Computed values

We ran DFT (r2SCAN) on NaAlSnTeSe3 in P1, no. 1 and found that its density is 4.003 g/cm³, its mean distance to the nearest neighbour is 2.521 Å, its lattice constant a is 6.518 Å, its lattice constant b is 6.716 Å, its lattice constant c is 6.845 Å and its mean distance from Se to its 2 nearest neighbours is 2.472 Å.
We ran DFT (r2SCAN) on Hf4W in I4/m and found that its density is 14.24 g/cm³, its mean distance to the nearest neighbour is 2.824 Å, its lattice constant a is 7.836 Å, its lattice constant c is 3.410 Å and its mean distance from the Hf site to its 14 nearest neighbours is 3.232 Å.
We ran DFT (r2SCAN) on MgZn2Al2O6 in R3m, no. 160 and found that its density is 4.410 g/cm³, its mean distance to the nearest neighbour is 1.917 Å, its lattice constant a is 3.109 Å, its lattice constant c is 41.17 Å and its mean distance from the Al site to its first shell of neighbours is 1.937 Å.
When KAuSe2O8 in P-1, no. 2 is calculated with DFT (r2SCAN) (remark: doubtful: the cell's symmetry or starting geometry may have kept it from a lower structure), the density is 4.105 g/cm³ and the lattice constant a is 4.357 Å.
When Cu3Zn2Sb in P-3m1, no. 164 is calculated with DFT (r2SCAN), the density is 8.182 g/cm³, the mean distance to the nearest neighbour is 2.531 Å, the lattice constant a is 4.152 Å, the lattice constant c is 6.023 Å and the mean distance from the Cu site to its first shell of neighbours is 2.889 Å.
We ran DFT (r2SCAN) on MgInGa4O8 in F-43m, no. 216 and found that its density is 5.808 g/cm³, its mean distance to the nearest neighbour is 2.025 Å, its lattice constant a is 8.547 Å, its mean distance from Ga to its 4 nearest neighbours is 2.017 Å and its mean distance from In to its 4 nearest neighbours is 2.104 Å.
We ran DFT (r2SCAN) on CaGa2S2Te2 in C2, no. 5 and found that its density is 4.063 g/cm³, its mean distance to the nearest neighbour is 2.445 Å, its lattice constant a is 9.112 Å, its lattice constant b is 9.773 Å, its lattice constant c is 6.112 Å and its β of the conventional cell is 131.5 °.
We ran DFT (r2SCAN) on Na2SCl4IBr in I4 and found that its density is 2.679 g/cm³, its mean distance to the nearest neighbour is 2.489 Å, its lattice constant a is 7.797 Å, its lattice constant c is 8.701 Å and its mean distance from the Na site to its 12 nearest neighbours is 3.717 Å.
We ran DFT (r2SCAN) on ordered HgS0.4Se0.6 in R3m, no. 160 and found that its density is 7.702 g/cm³, its mean distance to the nearest neighbour is 2.618 Å, its lattice constant a is 4.298 Å, its lattice constant c is 52.73 Å and its mean distance from the Hg site to its 4 nearest neighbours is 2.634 Å.
When ordered Mg0.25Zn0.75O in P-43m, no. 215 is calculated with DFT (r2SCAN), the density is 5.005 g/cm³, the mean distance to the nearest neighbour is 1.966 Å, the lattice constant a is 4.553 Å and the mean distance from the Zn site to its 4 nearest neighbours is 1.975 Å.
We ran DFT-PBEsol on LuSH in P63/mmc and found that its density is 8.472 g/cm³, its mean distance to the nearest neighbour is 2.309 Å, its lattice constant a is 3.611 Å, its lattice constant c is 7.222 Å and its mean distance from the Lu site to its 3 nearest neighbours is 2.085 Å.
When ordered Ba0.75Ca0.25S in P4/mmm, no. 123 is calculated with DFT (r2SCAN), the density is 3.889 g/cm³, the mean distance to the nearest neighbour is 3.021 Å, the lattice constant a is 4.453 Å, the lattice constant c is 12.49 Å and the mean distance from the S site to its 6 nearest neighbours is 3.141 Å.
When ordered Hf0.5Ti0.5S2 in Imma, no. 74 is calculated with DFT (r2SCAN), the density is 4.596 g/cm³, the mean distance to the nearest neighbour is 2.460 Å, the lattice constant a is 6.998 Å, the lattice constant b is 7.272 Å, the lattice constant c is 10.07 Å and the mean distance from Ti to its 6 nearest neighbours is 2.446 Å.
In the lab, CuGa2O4 (Fd-3m) shows a density of 6.17 g/cm³ (spinel, X-ray density) and a = 8.31 Å (spinel). We ran DFT (r2SCAN) on normal spinel CuGa2O4 and found that its density is 6.156 g/cm³, its mean distance to the nearest neighbour is 1.975 Å, its lattice constant a is 8.321 Å and its mean distance from the Cu site to its 4 nearest neighbours is 1.969 Å.
We ran DFT (r2SCAN) on RhPt2Pd in P4/mmm and found that its density is 16.82 g/cm³, its mean distance to the nearest neighbour is 2.724 Å, its lattice constant a is 2.762 Å, its lattice constant c is 7.758 Å and its mean distance from the Rh site to its 12 nearest neighbours is 2.728 Å.
When HfIrRhIn in I-4m2, no. 119 is calculated with DFT (r2SCAN), the density is 14.59 g/cm³, the mean distance to the nearest neighbour is 2.806 Å, the lattice constant a is 4.341 Å, the lattice constant c is 7.111 Å and the mean distance from the Hf site to its 12 nearest neighbours is 2.893 Å.
When MgCdZn4Se6 in Pmm2 is calculated with DFT (r2SCAN), the density is 4.974 g/cm³, the mean distance to the nearest neighbour is 2.486 Å, the lattice constant a is 4.080 Å, the lattice constant b is 4.080 Å, the lattice constant c is 17.49 Å and the mean distance from the Se site to its 4 nearest neighbours is 2.509 Å.
We ran DFT (r2SCAN) on Sr5CaAg4Hg2 in C2/m and found that its density is 6.180 g/cm³, its mean distance to the nearest neighbour is 3.303 Å, its lattice constant a is 10.96 Å, its lattice constant b is 7.737 Å, its lattice constant c is 8.756 Å and its β of the conventional cell is 108.5 °.
When MoRh2Al3 in P4/mmm is calculated with DFT (r2SCAN), the density is 7.652 g/cm³, the mean distance to the nearest neighbour is 2.592 Å, the lattice constant a is 2.943 Å, the lattice constant c is 9.587 Å and the mean distance from the Mo site to its 12 nearest neighbours is 2.814 Å.
When Cs2TeO4 in I-42m is calculated with DFT (r2SCAN), the density is 3.218 g/cm³, the mean distance to the nearest neighbour is 2.158 Å, the lattice constant a is 6.996 Å, the lattice constant c is 9.645 Å and the mean distance from the Cs site to its 4 nearest neighbours is 2.993 Å.
When NaAlS2 in C2/c is calculated with DFT (r2SCAN), the density is 2.151 g/cm³, the mean distance to the nearest neighbour is 2.398 Å, the lattice constant a is 8.322 Å, the lattice constant b is 8.847 Å, the lattice constant c is 5.949 Å and the β of the conventional cell is 126.5 °.
When RbAgSnCl6 in P312 is calculated with hybrid DFT (HSE06), the density is 2.938 g/cm³, the mean distance to the nearest neighbour is 2.587 Å, the lattice constant a is 6.922 Å, the lattice constant c is 7.147 Å and the mean distance from the Rb site to its 6 nearest neighbours is 3.346 Å.
We ran DFT-PBEsol on RuMo3C2N2 in P-3m1, no. 164 and found that its density is 9.306 g/cm³, its mean distance to the nearest neighbour is 2.144 Å, its lattice constant a is 2.857 Å, its lattice constant c is 11.13 Å and its mean distance from the Ru site to its 6 nearest neighbours is 2.167 Å.
When ReSn4 in I4/mmm, no. 139 is calculated with DFT-PBEsol, the density is 8.940 g/cm³, the mean distance to the nearest neighbour is 2.747 Å, the lattice constant a is 4.488 Å, the lattice constant c is 12.19 Å and the mean distance from the Re site to its 8 nearest neighbours is 2.747 Å.